| Crystal | Symmetry | System | Method | Remark | Ionization potential [eV] |
|---|---|---|---|---|---|
| RhPCl2 | - | tellurium atom occupying a phosphorus lattice site in a sheet, substitution level 1/9 | HSE06 hybrid DFT | doubtful | 6.17 |
| Mg2Cd2S3Te | R3m | (11-20) slab, film 8.4 angstroms in thickness | r2SCAN+rVV10 | - | 5.97 |
| ZnAs2 | P43212 | (001) slab, film 4.8 angstroms in thickness | PBEsol+U | - | 4.88 |
| HBiSe2O6 | Cmc21 | 2D form, 1L | HSE06+D3(BJ) | doubtful | 7.43 |
| Mg3BN3 | P4/mmm | (110) surface, 6.5 Å film | optB88-vdW | - | 4.04 |
| BaMgO2 | Pnma | (010) slab, film 8.7 angstroms in thickness | HSE06 hybrid DFT | - | 4.48 |
| CsRbHCl | R3m | (11-20) slab, film 9.1 angstroms in thickness | PBEsol+D3(BJ) | - | 3.35 |
| Bi2Sb4SeTe8 | C2/m | 2D form, 1L | DFT-LDA | - | 5.20 |